Computed values

| crystal | case | theory | remark | thermochemical threshold energy at 0 K [eV] |
|---|---|---|---|---|
| gas-phase ion-pair formation e⁻ + Ru(chd)(CO)2 → Ru(CO)2⁻ + chd⁺ + e⁻ | chd: 1,3-cyclohexadiene | ωB97M-V//ωB97X-D3(BJ) | not checked against measurements | 9.44 |